Simulation summary

crystal & space group & method & remark & result \\
\hline
tetragonal Zr$_2$SiGeO$_8$ & I$\bar{4}$ & PBEsol & - & highest zone-center phonon frequency of the computed cell 841.0 cm-1; ΔH$_{mix}$ relative to ZrGeO$_4$ (I41/a) and ZrSiO$_4$ (I41/a) 4.706 meV/atom \\
B1 zinc selenide & - & r2SCAN & - & highest zone-center phonon frequency of the computed cell 162.5 cm-1 \\
hexagonal BaPbV$_2$Se$_6$ & P$\bar{6}$m2 & PET-OMat-S (machine-learned potential) & - & highest zone-center phonon frequency of the computed cell 264.8 cm-1 \\
cubic Y$_3$InN$_4$ & Pm$\bar{3}$m & rev-vdW-DF2 & doubtful: the pseudopotential, basis or grid may have caused an error & highest zone-center phonon frequency of the computed cell 483.0 cm-1 \\
orthorhombic Y$_3$In$_3$GaAlN$_8$ & C222 & SevenNet-l3i5+D3(BJ) (machine-learned potential) & - & highest zone-center phonon frequency of the computed cell 642.3 cm-1 \\
tetragonal tin dioxide (SnO$_2$) & P4$_2$/nmc & r2SCAN & - & highest zone-center phonon frequency of the computed cell 736.1 cm-1 \\
cubic La$_3$YAl$_4$O$_{12}$ & Im$\bar{3}$m & PBEsol & - & highest zone-center phonon frequency of the computed cell 759.9 cm-1 \\
cubic ordered Cs$_{0.25}$K$_{0.75}$Cl & Pm$\bar{3}$m & PBE & - & highest zone-center phonon frequency of the computed cell 158.8 cm-1; ΔH$_{mix}$ relative to KCl (Fm$\bar{3}$m) and CsCl (Fm$\bar{3}$m) 32.59 meV/atom; Voigt–Reuss–Hill shear modulus 7.89 GPa; VRH Young's modulus 20.12 GPa; Poisson's ratio from the Hill-averaged bulk and shear moduli 0.275; v$_L$ (polycrystal) 3.361 km/s \\
tetragonal ordered Ta$_{0.5}$Nb$_{0.5}$Te$_4$ & P422 & SevenNet-0 (machine-learned potential) & - & highest zone-center phonon frequency of the computed cell 120.6 cm-1 \\
orthorhombic Sr$_3$SnHfTiO$_9$ & Amm2 & MACE-MPA-0+D3(BJ) (machine-learned potential) & - & highest zone-center phonon frequency of the computed cell 819.4 cm-1 \\
monoclinic InAl$_3$As$_3$P & Cm & GFN1-xTB (tight binding) & - & highest zone-center phonon frequency of the computed cell 425.3 cm-1 \\
tetragonal AlIn$_2$GaAs$_4$ & P$\bar{4}$2m & r2SCAN & - & highest zone-center phonon frequency of the computed cell 338.9 cm-1; ΔH$_{mix}$ relative to In$_3$GaAs$_4$ (P$\bar{4}$3m) and Al$_3$GaAs$_4$ (P$\bar{4}$3m) 8.469 meV/atom \\
diamond cubic silicon & - & AM05 & - & highest zone-center phonon frequency of the computed cell 517.4 cm-1 \\
Mg3ZnTe4 & P-43m & PBE & - & highest zone-center phonon frequency of the computed cell 265.1 cm-1; ΔH$_{mix}$ relative to MgTe (F$\bar{4}$3m) and ZnTe (F$\bar{4}$3m) 11.23 meV/atom \\
Hf2ZrTiO8 & P-42m & PBE & - & highest zone-center phonon frequency of the computed cell 716.8 cm-1 \\
trigonal ordered AlP$_{0.5}$Sb$_{0.5}$ & P3m1 & SevenNet-0+D3(BJ) (machine-learned potential) & - & highest zone-center phonon frequency of the computed cell 412.3 cm-1 \\